| Crystal | Space group | Method | Remark | Hole effective mass (harmonic mean over directions) [m0] |
|---|---|---|---|---|
| Pb3HfTi2O9 | P4/mmm | DFT (PBEsol) | - | 0.419 |
| orthorhombic Pb₂CdWO₆ (lead cadmium tungsten oxide) | No. 44 | LDA+U | doubtful | 1.600 |